Simulation summary

According to r2SCAN+rVV10, the band of the bend of IrH bonded to 9 Ir (the higher in wavenumber of 2 such; one mode per cell) at the reacting site before the step C5H5* + H* → CpH (earlier: CpH dissociates at a bond to H) on pristine Ir(111) slab (1.0 nm² supercell) (remark: such values missed their lab check in r2SCAN+rVV10) has a harmonic wavenumber of 506 cm-1 and a harmonic wavenumber with D in place of H of 358 cm-1. At the r2SCAN+rVV10 level, a single Sn atom adsorbed on monolayer MoTe2 (remark: this method missed its lab check on metal adatoms; functionals disagree on its spin) shows an adsorption energy from the free atom (negative if bound) of -1.201 eV. At the BEEF-vdW on rev-vdW-DF2 geometries level, an ordered monolayer of the sulfonic acid C18H38O3S (R-SO3H → RSO3* + ½ H2, R = octadecyl) on pristine (110) facet of W (areal density 4.72 nm⁻², 1-molecule supercell) (remark: this kind of calculation missed its lab check; such changes were mostly too negative; its size may be too small, as electrons may leak into the layer) shows a change in work function on coating of -3.32 eV. According to r²SCAN, iridium diffusion via vacancies in MoP (molybdenum phosphide) (#187) (replacing phosphorus, with a phosphorus-site vacancy as its partner) has a Bader charge of Ir (at the transition state) of -0.89 e, a magnetic moment of Ir (at the transition state) of 0 μB, a relaxation volume (at the transition state) of 3.4 Å³, a shortest Ir-Mo distance (at the transition state) of 2.51 Å and a shortest Ir-P distance (at the transition state) of 3.16 Å. According to r2SCAN molecular dynamics, the recoil ejection of O from the surface of clean Al(111) + 3.6 O/nm² (outermost O atom with 3 O-Al bonds to the surface, recoil along the outward surface normal, 0.83 nm² cell, 0 K) (remark: this method missed its lab check on differences between elements' cohesive energies; from the kinematics of one elastic head-on hit from behind, so not a sputtering threshold) has a minimum He ion energy to give the threshold recoil of 14.1 eV, a minimum Ne ion energy to give the threshold recoil of 9.18 eV, a minimum Ar ion energy to give the threshold recoil of 11.1 eV, a minimum Kr ion energy to give the threshold recoil of 16.8 eV, a minimum Xe ion energy to give the threshold recoil of 23.4 eV and a minimum electron energy to give the threshold recoil of 62.2 keV. At the HSE level, Ge on Al's site next to Ti on Al's site in wurtzite AlN (P63mc) (charge +1, spin 1/2, about Cs symmetry, nucleus: Ge with 4 N at 1.86 to 1.89 Å, part of the defect, 3.24 Å from the atom with the most spin) (remark: the isotropic part lacks core polarization) shows an isotropic ⁷³Ge hyperfine coupling a of -19.0 MHz and an axial ⁷³Ge hyperfine coupling b (A∥ = a + 2b) of -0.78 MHz. According to r2SCAN on HSE06 geometries, a defect pair of niobium replacing hafnium and scandium replacing hafnium in monoclinic hafnia (#14) (charge +1, spin 1/2, about C1 symmetry, nucleus: Hf with 7 O at 2.03 to 2.23 Å, 2.15 Å from the atom with the most spin) has a net spin on the atom (in its Voronoi cell) of -0.013 electrons. According to r2SCAN with HSE06 band edges, interstitial Ni in B-Nb2O5 (C2/c) (remark: a lower state may be missing; less sure for a partly filled d or f shell; a charge may not be stable; the host's gap is unsure) has a transition level above valence band (+4/+3) of 1.37 eV, a transition level below conduction band (+4/+3) of 2.69 eV, a transition level above valence band (+3/+2) of 1.52 eV, a transition level below conduction band (+3/+2) of 2.54 eV, a transition level above valence band (+2/+1) of 3.58 eV and a transition level below conduction band (+2/+1) of 0.48 eV. According to r2SCAN-D4//ωB97X-D3(BJ), Co(acac)2 + O → Co(CH3C(O)CHC(CH2)O)(acac) + OH in the gas phase (acac: acetylacetonate) (remark: the same calculation in ωB97M-V missed its lab check on activation energies; the saddle lies below the separated products) has an activation enthalpy at 298 K (from separated reactants, sextet path) of -90.7 kJ/mol. According to r²SCAN, an In atom inserted into amorphous Ta75Si25 (relaxed from the largest voids, site-averaged) (remark: a learned potential made the glass) has a Bader charge of In (at rest) of -0.36 e, a Bader volume of In (at rest) of 18.9 Å³, a magnetic moment of In (at rest) of 0 μB and a distance from In to its nearest atom (at rest) of 2.61 Å. At the HSE06 (relaxed in HSE06) level, interstitial O in amorphous In-Zn oxide (In:Zn = 1:3) (mean over sites) (remark: a learned potential made the glass; not checked against measurements; it may sooner change its charge at most sites; a lower hop is often missed) shows a lowest single-hop barrier (charge 0, the O-O bond passes to another pair of O) of 1.45 eV. According to rev-vdW-DF2, the surface reaction N2H4(ads) → 2 NH2(ads) on Mo(110) with CH2CHCHCH2 preadsorbed at a coverage of 1.8 nm⁻² (1.12 nm² surface supercell) (remark: this method missed its lab check on clean surfaces' barriers; the layer has a lower arrangement that the search missed) has an activation barrier from the adsorbed reactant of 0.27 eV, a reverse activation barrier from the separately adsorbed products of 3.34 eV and an energy of the transition state less that on the clean surface, both relative to the gas of 0.32 eV. At the HSE level, interstitial H near the interface of HfO2 on GaN(0001) (1.3 Å into the amorphous HfO2 from interface 1, the Ga face, (0001), of GaN against HfO2, bonded to 1 O at charge +1, bonded to 2 Hf at charge -1) (remark: one site in one model; the H stays a proton, with its electrons on the stack's own atoms; this method missed its lab check) shows an isotropic Hf-177 hyperfine coupling of the atom with the most spin (charge state 0) of 130.9 MHz. At the HSE06 on r2SCAN geometries level, a Ga atom (bonded to 4 O; 1.38 Å from the defect) at an O vacancy (charge +2; the missing O was bonded to 2 Ga and 1 Zn; nearest metals Ga at 1.4 Å, Zn at 2.2 Å, Ga at 2.5 Å, Zn at 2.7 Å and Zn at 2.8 Å) in amorphous In-Ga-Zn oxide (In:Ga:Zn = 2:1:3) (remark: such values missed their lab check; a learned potential made the glass; includes a lasting rearrangement of the glass) shows a quadrupole coupling C_Q of ⁷¹Ga of 10.3 MHz. According to r²SCAN, a sulfur interstitial defect in TaN (tantalum mononitride) (#189) (a further low-energy defect structure, host N dislodged to an off-lattice position by S taking its site, 5 Ta and 3 N around the S atom, which lies 0.20 Å from the closest ideal N site) has a Bader charge of S of -1.22 e and a Bader volume of S of 14.8 Å³. According to HSE06 on r2SCAN geometries, an O atom (bonded to 2 Ga; to 3 Ga without the defect; 2.31 Å from the defect) at an O vacancy (charge +2; the missing O was bonded to 3 Ga; nearest metals Ga at 1.6 Å, Ga at 2.4 Å, Ga at 3.1 Å, In at 3.3 Å and Ga at 3.6 Å) in a-In-Ga-O (cation ratio In:Ga = 1:5) (remark: such values missed their lab check; a learned potential made the glass; includes a lasting rearrangement of the glass; the sign means little, as η is near 1) has a quadrupole coupling C_Q of ¹⁷O of -5.81 MHz. At the r2SCAN+rVV10//rev-vdW-DF2 level, the SiH2Cl adsorbate on the CoSi(100) slab with mixed Co–Si termination and a pre-existing adlayer of 3.4 CH2CHCH2 units per nm² (1.17 nm² surface supercell) (remark: the same calculation in rev-vdW-DF2 missed its lab check on clean surfaces; the layer rearranges into a higher form than its reference, and a lower one may exist; the slab's lower magnetic state isn't used) shows a formation energy (against SiH4(g), HCl(g) and H2(g)) of -2.36 eV and a change in adsorption energy from the clean surface (positive if weaker) of 0.18 eV. At the DD-RSH-CAM level, interstitial B in monoclinic ZrO2 (P21/c) (remark: a lower state may be missing; a further charge may be stable; this method missed its lab check) shows a lowest stable charge of -3 e. At the harmonic transition-state theory on rev-vdW-DF2 level, (CH3)2NNH2(ads) → CH3N(CH2)NH2(ads) + H(ads) on Ru(0001) at an O precoverage of 9.8 nm⁻² (1.02 nm² surface supercell) (remark: this method missed its lab check on clean surfaces' barriers; may be too fast, as any rise to the separated fragments isn't counted) shows a log10 of the forward rate constant in s⁻¹ (200 °C) of 3.2, a log10 of the forward rate constant in s⁻¹ (300 °C) of 5.0 and a log10 of the forward rate constant in s⁻¹ (400 °C) of 6.3. At the PBEsol on r2SCAN geometries level, the recoil ejection of TiCl from the surface of TiN(100) with each replaced N exchanged for 3 Cl, 1.4 per nm², starting from the bare surface (TiCl with its shared ligands kicked outward normal to the surface, its Ti bonded to 4 surface N atoms and its Cl atoms making 3 bonds to surface Ti, Ti 2.53 Å under the uppermost atom, 0.71 nm², 0 K) (remark: not checked against measurements) shows a frozen-atom removal energy (to take neutral TiCl far away with every atom frozen) of 10.68 eV. According to TASK on r2SCAN+rVV10 geometries, the short-circuited TiN(111)/Pca2_1-HfO2(001)/TiN(111) heterostructure with each electrode terminated by its Ti plane (8 cation planes thick, rock-salt TiN strained to fit the film, abrupt single-domain model, polarization counted from cubic fluorite, with 1/2 O removed and 1/2 F added for each outermost cation at its top interface, polarized toward the top interface) (remark: not checked against measurements) has a shift of the top interface's electron barrier from the stoichiometric interface's of -0.36 eV. At the r2SCAN+rVV10 level, layered hexagonal Al0.67Sc0.33N (layers constrained to be planar) co-doped with 2.08% Hf on the cation sublattice and 2.08% C on the anion sublattice (fully relaxed Al31Sc16HfCN47 supercell, one special quasi-random structure) shows a mean Bader charge of Al of 2.51 e, a mean Bader charge of Sc of 1.88 e, a mean Bader charge of Hf of 2.31 e, a mean Bader charge of N of -2.28 e and a mean Bader charge of C of -2.92 e. At the RPBE//r2SCAN+rVV10 level, initially clean GaN(10-10) with 2.0 nm⁻² of N replaced, each by 3 Br (surface unit cell of 0.99 nm²) shows a shift of the vacuum level from the unmodified surface (against the potential deep in the slab) of 1.22 eV. According to RPBE//rev-vdW-DF2, the reaction Pt(Cp)* + O* → Pt(cyclo[CCHCHCHCH])* + OH* on Pt(111) has an activation barrier from the separately adsorbed reactants of 1.71 eV. According to GGA-PBEsol, Rh_1 on Pd(100) (remark: the same calculation in r2SCAN+rVV10 missed its lab check on barriers) has a hopping diffusion barrier in the easiest direction of 1.103 eV and a barrier for exchange with a surface atom of 0.635 eV. At the r2SCAN ΔSCF on r2SCAN+rVV10 geometries level, a Ru atom (in O4Ru; bonded to 4 O) of reacted RuO4 (turned into CH3O4Ru (with CH3 from the slab, on Si)) on SiO2(101) (α-cristobalite, 4.9 Si–CH3 nm⁻²) (surface coverage 0.61 nm⁻²) (remark: not checked against measurements; other products may be lower; less sure, as electrons probably drifted into a level that the hole pulls down; less sure for a transition metal in a compound) shows a core-level Ru 3d5/2 binding-energy shift (relative to Ru bonded to 4 O in gaseous RuO4) of -4.49 eV and a final-state (screening) part of the Ru 3d5/2 shift (relative to Ru bonded to 4 O in gaseous RuO4) of -1.45 eV. According to r2SCAN+rVV10, a shorted capacitor of polar (Pca21) ZrO2 (001) between W(110) electrodes (8 cation planes thick, bcc W strained to fit the film, abrupt single-domain model, polarization counted from cubic fluorite, with 1/2 O added for each outermost cation at its top interface, polarized toward the top interface, at the interface that the polarization points away from) (remark: not checked against measurements) has a distance from the film's outermost cations to the electrode's first plane of 2.78 Å, a buckling of the electrode's first plane of 0.24 Å, a Bader charge of the nearer half of the electrode of 3.01 e/nm², a mean Bader charge of the film's outermost O of -1.26 e and a greatest height of the film's O beyond its outermost cations of 1.39 Å. At the transition-state theory on r2SCAN+rVV10 with PBEsol's prefactor level, an isolated Co adatom at the A-type step (square microfacet) of Rh(111) (remark: this method missed its lab check on barriers; the slab's magnetism may be an artefact; only a scale, as the barrier is under 3 kT) shows a rate per path of hopping on the terrace (400 °C) of 3e+11 s⁻¹. According to DD-r2SCAN, Na on Ca's site next to a vacancy of F in CaF2 (Fm-3m) (in its lowest form at each charge) (remark: the supercell may bias an open shell's anisotropy; not checked against measurements) has an isotropic principal value of the elastic dipole (positive if it expands the crystal) (charge -1, Fermi level at the valence band top) of 3.0 eV. At the r2SCAN+rVV10 level, the short-circuited TiN(111)/Pca2_1-Hf0.5Zr0.5O2(001)/TiN(111) heterostructure with each electrode terminated by its Ti plane (8 cation planes thick, ordered alloy, rock-salt TiN strained to fit the film, abrupt single-domain model, polarization counted from cubic fluorite, with Nb in place of all the outermost cations and 1/2 O added for each outermost cation at its top interface, polarized toward the top interface, at the interface that the polarization points away from) (remark: not checked against measurements) shows an areal density of contacts from the film's O to the electrode's Ti of 22.7 per nm², a shortest length of contacts from the film's O to the electrode's Ti of 2.08 Å, a mean length of contacts from the film's O to the electrode's Ti of 2.15 Å, an areal density of contacts from the film's Zr to the electrode's Ti of 12.6 per nm², a shortest length of contacts from the film's Zr to the electrode's Ti of 2.92 Å and a mean length of contacts from the film's Zr to the electrode's Ti of 3.42 Å. According to HSE, Al on Mg's site next to Ti on Mg's site in MgO (Fm-3m) (charge +1, spin 1, about C2v symmetry, nucleus: Ti with 6 O at 2.14 to 2.17 Å, part of the defect and with the most spin) (remark: not checked against measurements) has a quadrupole coupling eQVzz/h of ⁴⁷Ti of -32.7 MHz and a field-gradient asymmetry η of 0.01. According to HSE, Fe on Ga's site next to Li on Ga's site in beta-Ga2O3 (C2/m) (charge 0, spin 5/2, on the Ga site with 4 O at a mean 1.84 Å and the Ga site with 6 O at a mean 2.00 Å, about C1 symmetry, nucleus: O with 1 Fe at 1.73 Å, 1 Ga at 1.87 Å and 1 Li at 1.96 Å, 1.73 Å from the atom with the most spin) has a principal ¹⁷O hyperfine value (smallest in size) of 7.17 MHz, a principal ¹⁷O hyperfine value (middle in size) of -7.26 MHz, a principal ¹⁷O hyperfine value (largest in size) of -17.1 MHz and a core-polarization part of the isotropic ¹⁷O hyperfine coupling of 3.58 MHz.